Simulation summary

orthorhombic ZrSi₂O₆ [C222, #21]; DFT-PBEsol (remark: doubtful); hole mass (harmonic mean over directions): 1.944 m_e
ZnSnSSe [P3m1]; DFT-PBE; hole mass (harmonic mean over directions): 0.304 m_e